HSE06+D3 gives WZ aluminium arsenide a theoretical band-gap energy of 2.4 eV. Measurements on AlAs (F-43m) find a band gap of 2.17 eV (300 K, indirect).
r²SCAN predicts that a (100)-oriented surface of RbCuZrS$_3$ in Pnma has a VBM depth below vacuum of 1.4 eV.
r2SCAN+rVV10 gives GaAl$_2$Se$_3$ in P-31m (element: Se) an E$_f$(V_Se) at the surface of 3.57 eV.
HSEsol predicts that Ca$_6$BeZn$_{14}$Sb$_{14}$ in P3 (ISPIN = 1) has a mean atomic volume of 25 Å³/atom.